First-principles data

| Crystal | Space group | System | Functional | Ionization potential (IP) [eV] |
|---|---|---|---|---|
| orthorhombic Cd3STe2 | Imm2 | (010) facet, thickness t = 13.3 Å | DFT-r2SCAN | 5.6 |
| hexagonal KZnP | P6_3/mmc | (11-20) facet, thickness t = 4.0 Å | DFT-r2SCAN | 3.3 |